| Compound | System | Theory | Remark | Double donor level (2+/+) above E_v [eV] | Double donor level (2+/+) below E_c [eV] |
|---|---|---|---|---|---|
| 4H-silicon carbide | point defect Be_C, cubic-like C lattice site (k), N↑ − N↓ = 2 at charge +2 and 3 at charge +1 (moments in μB), local-minimum but not lowest-energy structure at charge +2 | DFT-r2SCAN | it has rearranged away from the named sites; one charge is never the lowest (negative U); this method missed its lab check | 0.41 | 2.19 |